DFT results

MgZn2(AsO4)2 (P2_1/c, no. 14)
functional: r2SCAN meta-GGA
formation energy per atom: -1.77 eV atom⁻¹

Pr2Cu2O5 (Pbam, no. 55), at T = 300 K
functional: r2SCAN meta-GGA
frequency ω at which the normalized cumulative κ_L reaches 50%: 63 cm⁻¹
frequency ω at which the normalized cumulative κ_L reaches 90%: 289 cm⁻¹

Ag3(SeO4)F (P-43m), electrons
functional: r2SCAN with spin–orbit coupling
remark: The undoped crystal's own electrons and holes change the coefficient by 10 μV/K or more up to 10¹⁸ per cm³ at 600 K and up to 10¹⁹ at 900 K, and the second set's often at heavier doping and lower temperature too. Those values hang on the gap, and on giving electrons and holes the same relaxation time. r2SCAN usually makes a gap too narrow. HSE06 gives these bands a gap of 1.97 eV
S (300 K, doping 1e+18 cm⁻³): -356 μV K⁻¹
S (300 K, doping 1e+19 cm⁻³): -171 μV K⁻¹
S (300 K, doping 1e+20 cm⁻³): -49 μV K⁻¹

BaReH9 (Cmcm, no. 63)
functional: r2SCAN meta-GGA
max. phonon frequency: 2138 cm⁻¹
highest long-wavelength LO phonon frequency ω_LO: 2137 cm⁻¹
mean phonon frequency: 966 cm⁻¹
Θ_D from the first moment of the phonon DOS: 1854 K
maximum phonon gap width Δω_max: 786 cm⁻¹
zero-point energy: 179.7 meV/atom

BaTe3O7 (P2_1/c, no. 14), at T = 300 K
functional: r2SCAN meta-GGA
median phonon mean free path for heat conduction: 11 nm
median group velocity v_g of the heat carriers: 1.6 km/s
median relaxation time τ of the heat carriers: 5.7 ps

SrCuTeF (P4/nmm, no. 129)
functional: r2SCAN with spin–orbit coupling
a-axis Seebeck coefficient α_a (undoped, T = 900 K): -362 μV K⁻¹
thermopower S (undoped, c direction, 900 K): -1047 μV K⁻¹

HfZr2Se6 (P-3m1, no. 164), at T = 600 K
functional: r2SCAN+rVV10
50% thermal conductivity accumulation frequency at 100 nm grain size: 56 cm⁻¹
90% thermal conductivity accumulation frequency at 100 nm grain size: 128 cm⁻¹

Sn6SiO8 (F-43m, no. 216)
functional: r2SCAN with spin–orbit coupling
S_undoped(900 K): -568 μV K⁻¹